Relaxed structures from a DFT study of a free-standing 0.42 nm thick (110) film of OsSi (Pm-3m); 2 atomic layers

They can include metastable forms, forms that only their symmetry keeps from distorting, and reference structures, such as a clean host or a free molecule. Many lattices were held, and may come from another functional.

A film (2 Os and 2 Si atoms), relaxed in PBEsol:
4
Lattice="2.9396 0 0 0 4.1573 0 0 0 17.1" pbc="T T F"
Si 1.47 2.079 7.499
Os 0 0 7.56
Os 0 2.079 9.54
Si 1.47 0 9.601

A film (2 Os and 2 Si atoms), relaxed in r2SCAN:
4
Lattice="2.9396 0 0 0 4.1573 0 0 0 17.1" pbc="T T F"
Si 1.47 2.079 7.511
Os 0 0 7.558
Os 0 2.079 9.542
Si 1.47 0 9.589
